Simulation summary

Calculations on PtPd$_{2}$Fe (Fmmm) with GGA-PBEsol yield a computed band gap of 0.00 eV.
With HSE, we obtain for AgKRbSb (Ama2) (remark: doubtful: it includes the strain energy of another functional's geometry) a mixing energy relative to Rb$_{2}$AgSb and K$_{2}$AgSb in the Cmcm structure of 4.504 meV atom⁻¹.